Calculated properties

Task: estimate the hybrid DFT (HSE06) result for a defect pair of a Mn dopant on a Ga site and a H interstitial defect in hexagonal gallium mononitride (charge 0, spin 5/2, about C3v symmetry, nucleus: N with 1 H at 1.01 Å and 3 Ga at 1.95 Å, 2.92 Å from the atom with the most spin).
Answer: isotropic ¹⁴N hfcc 2.15 MHz, nitrogen-14 anisotropic hyperfine parameter (A∥ − a)/2 0.73 MHz, ¹⁴N quadrupole coupling constant e²qQ/h 1.74 MHz, asymmetry parameter η 0.00, spin-up minus spin-down electron count in the atom's Voronoi cell 0.045 electrons and net s-electron spin within the atom's projector augmented-wave sphere 0.004 electrons

Q: What does PBEsol on HSE06 geometries give for Ga on Al's site next to Ti on Al's site in wurtzite AlN (space group P63mc) (charge 0, spin 1/2, about C1 symmetry, nucleus: N with 2 Al at 1.87 Å, 1 Ga at 1.93 Å and 1 Ti at 2.05 Å, 2.05 Å from the atom with the most spin)?
A: The isotropic ¹⁴N hfcc is -3.42 MHz, the nitrogen-14 anisotropic hyperfine parameter (A∥ − a)/2 is 0.92 MHz, the ¹⁴N quadrupole coupling constant e²qQ/h is 0.97 MHz and the spin-up minus spin-down electron count in the atom's Voronoi cell is 0.029 electrons.

Task: estimate the r2SCAN on HSE06 geometries result for a defect pair of a H interstitial defect and a H interstitial defect in c-boron nitride (charge +1, spin 1/2, about C3v symmetry, nucleus: N with 4 B at 1.56 to 1.61 Å and 1 H at 1.68 Å, 1.68 Å from the atom with the most spin, mean of 3 alike) (remark: this charge is never the stable one; in a test radical the isotropic part was over 25% off the all-electron value).
Answer: isotropic ¹⁴N hfcc 16.2 MHz and nitrogen-14 anisotropic hyperfine parameter (A∥ − a)/2 4.12 MHz

Q: What does DD-PBE0 on HSE06 geometries give for an Ag dopant on a Si site in β-trisilicon tetranitride (charge 0, spin 3/2, about Cs symmetry, nucleus: N with 2 Si at 1.73 Å and 1 Ag at 1.97 Å, with the most spin)?
A: The isotropic ¹⁴N hfcc is 17.4 MHz, the nitrogen-14 anisotropic hyperfine parameter (A∥ − a)/2 is -6.79 MHz, the ¹⁴N quadrupole coupling constant e²qQ/h is -1.27 MHz and the spin-up minus spin-down electron count in the atom's Voronoi cell is 0.760 electrons.

Task: estimate the DD-PBE0 on HSE06 geometries result for a defect pair of a N dopant on an O site and a W dopant on a Hf site in ordered Hf₀.₅Zr₀.₅O₂ (space group Pc) (polar orthorhombic phase, Hf and Zr in alternate (001) planes, charge 0, spin 1/2, on the O site with 2 Hf and 1 Zr at a mean 2.11 Å, about C1 symmetry, nucleus: N with 1 W at 1.77 Å, 1 Hf at 2.26 Å and 1 Zr at 2.33 Å, part of the defect, 1.77 Å from the atom with the most spin).
Answer: isotropic ¹⁴N hfcc -3.62 MHz, nitrogen-14 anisotropic hyperfine parameter (A∥ − a)/2 1.47 MHz, ¹⁴N quadrupole coupling constant e²qQ/h -1.85 MHz and spin-up minus spin-down electron count in the atom's Voronoi cell -0.041 electrons

Q: What does DD-PBE0 on HSE06 geometries give for a defect pair of a N dopant on an O site and a H interstitial defect in rock-salt magnesium monoxide (charge +1, spin 1/2, about Cs symmetry, nucleus: N with 1 H at 1.02 Å and 6 Mg at 2.17 to 2.30 Å, part of the defect and with the most spin)?
A: The isotropic ¹⁴N hfcc is 20.1 MHz, the nitrogen-14 anisotropic hyperfine parameter (A∥ − a)/2 is 37.4 MHz, the ¹⁴N quadrupole coupling constant e²qQ/h is -5.73 MHz and the spin-up minus spin-down electron count in the atom's Voronoi cell is 0.727 electrons.

Q: What does hybrid DFT (HSE06) give for a defect pair of a Cl dopant on an O site and a N dopant on an O site in m-zirconium oxide (charge +1, spin 1/2, on the O site with 3 Zr at a mean 2.09 Å and the O site with 3 Zr at a mean 2.09 Å, about C1 symmetry, nucleus: N with 3 Zr at 2.16 to 2.23 Å, part of the defect and with the most spin) (remark: this charge is never the stable one)?
A: The isotropic ¹⁴N hfcc is 18.0 MHz, the nitrogen-14 anisotropic hyperfine parameter (A∥ − a)/2 is 36.5 MHz, the ¹⁴N quadrupole coupling constant e²qQ/h is 6.18 MHz, the asymmetry parameter η is 0.03, the spin-up minus spin-down electron count in the atom's Voronoi cell is 0.860 electrons and the net s-electron spin within the atom's projector augmented-wave sphere is 0.017 electrons.

Q: What does r2SCAN on HSE06 geometries give for N on O's site next to O on N's site in Si2N2O (space group Cmc21) (charge +1, spin 1/2, about C1 symmetry, nucleus: N with 3 Si at 1.71 to 1.73 Å, 2.76 Å from the atom with the most spin) (remark: in a test radical the isotropic part was over 25% off the all-electron value)?
A: The isotropic ¹⁴N hfcc is 2.30 MHz and the nitrogen-14 anisotropic hyperfine parameter (A∥ − a)/2 is 2.57 MHz.

Q: What does PBEsol on HSE06 geometries give for a defect pair of a N dopant on an O site and a N dopant on an O site in rutile tin(IV) oxide (charge -1, spin 1/2, about Cs symmetry, nucleus: N with 3 Sn at 2.10 to 2.11 Å, part of the defect and with the most spin)?
A: The isotropic ¹⁴N hfcc is 20.3 MHz, the nitrogen-14 anisotropic hyperfine parameter (A∥ − a)/2 is 32.3 MHz, the ¹⁴N quadrupole coupling constant e²qQ/h is 2.41 MHz and the spin-up minus spin-down electron count in the atom's Voronoi cell is 0.733 electrons.